Calculations on Sr(NH2)2 (space group P21/c) with r²SCAN+rVV10 yield a maximum acousto-optical figure of merit n⁶p²/(ρv³) for longitudinal sound waves of 10.40 10⁻¹⁵ s³/kg, a maximum Brillouin figure of merit n⁷p²/(ρv) of 184.2 10⁻⁹ m² s/kg and a pressure coefficient of the mean refractive index of 13.64 10⁻³ per GPa.

Calculations on NaCuAl2Te4 (space group Pmn21) with r²SCAN+rVV10 yield a maximum acousto-optical figure of merit n⁶p²/(ρv³) for longitudinal sound waves of 7.22 10⁻¹⁵ s³/kg, a maximum Brillouin figure of merit n⁷p²/(ρv) of 139.8 10⁻⁹ m² s/kg, a pressure coefficient of the mean refractive index of 2.66 10⁻³ per GPa and a maximum stress-optic constant C of 40.9 per TPa.

With r²SCAN+rVV10, we obtain for MoSb2O6 (space group P-1) a maximum acousto-optical figure of merit n⁶p²/(ρv³) for longitudinal sound waves of 78.10 10⁻¹⁵ s³/kg, a maximum Brillouin figure of merit n⁷p²/(ρv) of 2080.2 10⁻⁹ m² s/kg, a pressure coefficient of the mean refractive index of 29.90 10⁻³ per GPa and a maximum stress-optic constant C of 32.14 per TPa.